Calculations on CHCHCCH_ads on ruthenium (10-15) with r2SCAN+rVV10//rev-vdW-DF2 (remark: the same calculation in rev-vdW-DF2 missed its lab check) yield a formation energy referenced to gas-phase CH<sub>4</sub> and H<sub>2</sub> of 3.48 eV.